A neutral vanadium-on-manganese antisite in CrGeMnV (space group F-43m, cubic) (32-atom supercell) was studied in r2SCAN (remark: doubtful), where its average outward movement of the atoms coordinating the defect site equals 0.002 Å and its maximum change in position of a host atom equals 0.028 Å.
A neutral phosphorus-on-gallium antisite (PGa) (next to 4 As) in Al5As6Ga2P (space group Cm, monoclinic) (28-atom supercell) was studied in PBEsol, where its average outward movement of the atoms coordinating the defect site equals 0.050 Å and its maximum change in position of a host atom equals 0.074 Å.